DFT results

| Compound | Case | Method | Remark | Result |
|---|---|---|---|---|
| initially clean RuAl(110) after adsorption of 4.0 O atoms per nm² | reaction 1/2 O2(g) → O(surface), A = 1.00 nm² per surface cell | r2SCAN+rVV10 | this method missed its lab check; r2SCAN+rVV10's magnetism here may be an artefact; this coverage is unstable against its neighbours, or a lower structure was missed | avg. reaction energy, zero to current coverage -3.30 eV; interval-averaged reaction energy (coverage from 1.0/nm² to the current coverage) -3.31 eV |
| Si(100)(2×1)-H, one H atop each dimer atom | etch step F2(g) → F (on a further Si and a further Si) + F (on its neighbour Si), with the surface's Si-Si parted (the first reaction of F2 near the Ge-Si back bond of (*Si)2(*SiH)GeH; Ge in place of the reacting Si atom), A = 1.18 nm² per surface cell | rev-vdW-DF2//r2SCAN+rVV10 | not checked against measurements | product energy with respect to the separated reactants -5.40 eV |
| amorphous In-Ga-Zn oxide (In:Ga:Zn = 1:3:6) | O atom (bonded to 1 In, 2 Ga and 1 Zn; 2.43 Å from the defect) at an O vacancy (charge 0; the missing O was bonded to 2 In, 1 Ga and 1 Zn; nearest metals Zn at 1.8 Å, In at 1.8 Å, Ga at 2.3 Å, In at 2.6 Å and Zn at 3.3 Å) | DFT (r2SCAN) | not checked against measurements; a learned potential made the glass; it may ionize in a larger cell; with the core hole its sign may differ | initial-state O 1s core-level shift (CLS) from the mean O binding energy in the defect-free film 0.23 eV; initial-state chemical shift of the O 1s XPS binding energy from the same atom's defect-free value 0.34 eV |
| gas-phase dissociative ionization e⁻ + CuCp(C2H4) → Cu(C2H4) + Cp⁺ + 2 e⁻ | - | B2GP-PLYP-D3(BJ)//ωB97X-D3(BJ) | not checked against measurements | Eth (thermochemical, 0 K) 12.21 eV |